InSbF6 (R-3) | r2SCAN+rVV10 | total magnetic moment per atom 0.00 μB per atom